Simulation summary

r2SCAN+U gives monoclinic SrFe3(P2O7)2(100) surface (space group No. 14) (top layer O (out of PO), then a half-occupied layer of Sr, P (out of PO) and O, from the bulk band edges) an electron affinity of 2.3 eV.

HSE06 hybrid DFT gives the (11-1) surface of monoclinic lithium azide (LiN3) (space group No. 12) (top layer N, then LiN, from the bulk band edges) an electron affinity of 1.5 eV.

r2SCAN+U predicts that 4H-BaSrMn2O6(10-11) surface (top layer O (out of BaO3), then Sr, from the bulk band edges) has an electron affinity of 3.1 eV.

r2SCAN+rVV10 gives tetragonal MgCdSe2(100) surface (space group No. 115) (top layer MgSe, then CdSe, from the bulk band edges) an electron affinity of 4.1 eV.